crystal	symmetry	case	functional	computed electronic band gap [eV]	experiment
tetragonal VNbO5	#129	+0.75% [100] uniaxial strain	MN12-SX	3.08	-
tetragonal YPdAl5	#123	-0.5% [100] uniaxial strain	DFT-HSE06	0.00	-
monoclinic RnF3	#14	at the lattice parameters of XeF3	rVV10	2.34	-
alpha-niobium(IV) oxide	-	-	LDA (VWN)	0.35	band gap 0.88 eV
rhombohedral SnGe6Se3Te4	#160	(0001)-plane biaxial strain: +1.5%	DFT-HSE06	0.54	-
hexagonal Ti2PSb	#194	-	LDA+SOC	0.00	-
rhombohedral Cu3NO3Se	#161	-	DFT-HSE06	1.72	-
6R-tantalum disulphide	-	-1.6% [1-100] uniaxial strain	DFT (LDA)	0.00	-
orthorhombic Hf3MoC3N	#38	-	DFT-HSE06	0.00	-
monoclinic Co3PdSe4S4	#12	-	rVV10	0.00	-
rhombohedral Ta2WB6	#166	+2% [11-20] uniaxial strain	MS-PBEl	0.00	-
orthorhombic ZrNiSi3	#65	at 6 gigapascals	HISS+SOC	0.00	-